Calculated properties

Crystal	System	Method	d_min(O_molecule–W_surface) [angstrom]	d_min(Hf_molecule–W_surface) [angstrom]	Vertical position of the precursor's Hf atom relative to the topmost non-hydrogen atom of the unperturbed layer, positive above [angstrom]	Bader net charge of the adsorbate [e]
W (110), bare	(cyclopentadienyl)trimethoxohafnium adsorbed on a full inhibitor layer of aniline (bound by aniline → C6H6N* + ½ H2; 2.0 per nm²), less one molecule per cell,, 1.48 nm² supercell	r²SCAN+rVV10	2.05	2.72	0.1	-0.66